Al(CH3CH(CH2)CH3)Cl* on Al/Ir-terminated IrAl(110)
functional: rev-vdW-DF2
shortest interfacial Al–Ir bond, adsorbate Al to surface Ir: 2.55 Å
nearest-neighbor distance from adsorbate Al to surface Al: 2.85 Å
shortest interfacial Cl–Al bond, adsorbate Cl to surface Al: 2.51 Å
intramolecular Al–C bond length of the adsorbed species: 1.98 Å
longest C-C bond length in the adsorbate: 1.54 Å
intramolecular Al–Cl bond length of the adsorbed species: 2.28 Å

AlHF2 on Ir(111)
functional: rev-vdW-DF2
remark: a bond is so stretched that an adsorbate may be little more than its pieces
shortest interfacial Al–Ir bond, adsorbate Al to surface Ir: 2.50 Å
shortest interfacial H–Ir bond, adsorbate H to surface Ir: 1.62 Å
max. Al-F bond length (adsorbate): 1.72 Å